{"formula": "amorphous InGaZnO4 (cooled at 270 K/ps)", "case": "O atom (of a hydroxyl; neighbours Ga at 1.90 Å (which has 4 O), In at 2.30 Å (6 O); H at 0.971 Å; 0.97 Å from the defect) at interstitial H (charge -1; as a hydroxyl; nearest metals Ga at 2.4 Å, In at 2.6 Å, In at 2.6 Å, Zn at 3.0 Å and Ga at 3.2 Å)", "xc": "LAK on r2SCAN geometries", "remark": "such values missed their lab check; a learned potential made the glass; it may ionize in a larger cell; metals trap two of the electrons, and in HSE06 such forms are almost never as stable as charge +1; includes a lasting rearrangement of the glass", "C_Q(¹⁷O) [MHz]": -6.51, "η (EFG)": 0.73}